First-principles data

a Ga vacancy with added 2 H near the interface of SiO2 on the polar faces of GaN (interface 1 (SiO2 on Ga-polar GaN(0001)), 3.3 Å into the GaN) was studied in HSE (remark: one site in one model; a broken-symmetry spin state), where its net spin moment (charge state +1) equals 0.00 μB and its largest Hirshfeld spin of one atom, on N (charge state +1) equals -0.79 μB.